A Ru atom (bonded to 4 O) of gaseous ruthenium tetroxide (RuO4) (isolated molecule) was studied in RPBE ΔSCF on r²SCAN+rVV10 geometries (remark: its lab check passed, but lacked some of these elements; its calibration, in a metal, may not carry over; functionals disagree widely; less sure for a transition metal in a compound), where its core-level Ru 3d5/2 binding energy (from the vacuum level, calibrated to one measured line) equals 294.88 eV.
Within r²SCAN ΔSCF on r²SCAN+rVV10 geometries, a surface Ru atom (bonded to O and 9 Ru, and to Zr of the adsorbate; 1.2 Å below the adsorbate-free surface's top heavy atom) beside intact adsorbed ZrCl4 on O-precovered Ru(0001) (0.25 ML, hcp sites, 2×2) (θ = 0.99 nm⁻²) (remark: its lab check passed, but had no case like this) is found to have a core-level Ru 3d5/2 binding energy (from the Fermi level, calibrated to one measured line) of 279.71 eV, a core-level Ru 3d5/2 binding-energy shift (relative to the substrate's own line) of -0.28 eV, an initial-state part of the Ru 3d5/2 shift (relative to the substrate's own line) of -0.31 eV and a final-state (screening) part of the Ru 3d5/2 shift (relative to the substrate's own line) of 0.03 eV.
A surface Ru atom (bonded to 6 Al and 4 Ru, and to N and Sn of the adsorbate; 0.2 Å above the adsorbate-free surface's top heavy atom; one of 2 alike) beside intact adsorbed Sn(NMe2)4 on pristine RuAl (110) facet (θ = 1.00 nm⁻²) was studied in RPBE ΔSCF on r²SCAN+rVV10 geometries (remark: its lab check passed, but had no case like this; partly dissociated, with a bond stretched by over 18%; its calibration, in a metal, may not carry over; at best metastable, as a reacted form is lower), where its core-level Ru 3d5/2 binding energy (from the Fermi level, calibrated to one measured line) equals 279.12 eV.